DFT results

Crystal  Case  Functional  Result
bixbyite indium sesquioxide  Si_In-N_O complex, C1 geometry, q = +3  DFT-r2SCAN  bond length N-O (at the defect) 1.370 Å; mean distance from Si to 2 O neighbours (for the defect's Si) 1.731 Å; net spin moment 1 μB
monoclinic hafnium dioxide  N_O-Ca_Hf complex, net charge 0, oxygen site of coordination number 3, defect symmetry C1  PBEsol at r²SCAN's lattice  bond length N-O (at the defect) 1.370 Å
alpha-aluminium oxide  V_Al-N_O complex, C1 geometry, q = +4  RPBE at r²SCAN's lattice  bond length N-O (the shortest at the defect) 1.212 Å